Calculations on manganese metal (Im$\bar{3}$m) with r2SCAN yield a total magnetic moment per atom of 0.00 μB/atom.

Calculations on Mg$_{3}$In$_{2}$S$_{6}$ (C2/m) with r2SCAN yield an atomic volume of 20.2 Å³ per atom.